Calculated properties

orthorhombic SrPd2P (Pnma, No. 62) | r2SCAN | L* (CIELAB colour): 71 | a* value: 3 | CIE b*: -1 | C*ab: 3